| crystal | case | theory | remark | ¹⁷⁷Hf Fermi contact hyperfine interaction [MHz] | axial part (A∥ − A_iso)/2 of the ¹⁷⁷Hf hyperfine tensor [MHz] |
|---|---|---|---|---|---|
| monoclinic hafnium oxide | complex formed by nitrogen incorporated on the oxygen sublattice and tin incorporated on the hafnium sublattice, charge +2, spin 1/2, on the O site with 3 Hf at a mean 2.08 Å, about C1 symmetry, nucleus: Hf with 7 O at 2.03 to 2.25 Å, 3.08 Å from the atom with the most spin | DD-PBE0 on HSE06 geometries | the isotropic part lacks core polarization | 26.1 | 2.71 |